Simulation summary

monoclinic CuSTeY in P21/c, #14 | HSE06 hybrid DFT | mean interatomic distance between yttrium and its 4 nearest neighbouring atoms: 2.815 Å
orthorhombic Cu2Gd3O8Y in Amm2, #38 | DFT (PBEsol) | mean interatomic distance between yttrium and its 4 nearest neighbouring atoms: 2.232 Å
monoclinic C4Nb3Y2 in C2/m, #12 | r2SCAN meta-GGA | mean interatomic distance between yttrium and its 4 nearest neighbouring atoms: 2.453 Å
orthorhombic Ag2LaO2Y in Imma, #74 | r2SCAN meta-GGA | mean interatomic distance between yttrium and its 4 nearest neighbouring atoms: 2.222 Å